First-principles data

[TASK] interstitial H near the interface of pseudomorphic Si on Si0.75Ge0.25(001), 4.1 Å into the Si from interface 1, bonded to 2 Si at charge +1, bonded to 1 Si at charge -1 (remark: one site in one model; the same calculation in HSE06 missed its lab check): transition level above valence band of Si0.75Ge0.25 (+1/-1) = 0.47 eV
[TASK] Si vacancy with added H near the interface of SiO2 on Si0.75Ge0.25(001) strained to Si, depth in Si0.75Ge0.25 = 0.9 Å, relative to interface 1 (remark: one site in one model; the passivant doesn't stay bonded at the defect; the defect moves or rebonds away from this site; includes a wider rearrangement of the stack; the same calculation in HSE06 missed its lab check): transition level above valence band of Si0.75Ge0.25 (0/-1) = 0.52 eV
[HSE] Si vacancy near the interface in a HfO2/SiO2/Si0.75Ge0.25(001) stack, Si0.75Ge0.25 strained to Si, distance into Si0.75Ge0.25 from interface 4 of 4.5 Å, interface 4 being the lower (001) face of Si0.75Ge0.25 against SiO2, neighbours 1 Ge + 3 Si (remark: one site in one model; one charge is only metastable; includes a wider rearrangement of the stack; not converged with the cell's size; this method missed its lab check): transition level above valence band of Si0.75Ge0.25 (+2/+1) = -0.36 eV, transition level below conduction band of Si0.75Ge0.25 (+2/+1) = 1.27 eV, transition level above valence band of amorphous HfO2 (+2/+1) = 3.13 eV, transition level below conduction band of amorphous HfO2 (+2/+1) = 2.42 eV, transition level above valence band of amorphous SiO2 (+2/+1) = 3.70 eV, transition level below conduction band of amorphous SiO2 (+2/+1) = 3.77 eV